YZn₂Ge₂ (yttrium zinc germanide) (Cmcm), (0 0 1) surface plane, 4.0 Å thick film by HISS → calculated band-gap energy 0.00 eV
W-Rh-Zn compound W₂Rh₃Zn (P4/mmm), (1 1 0) surface plane, 5.9 Å thick film by HSEsol → calculated band-gap energy 0.00 eV